Computed values

HfTi2N3 (C2/c) / DFT (PBEsol) / volume: 10.1 Å³ per atom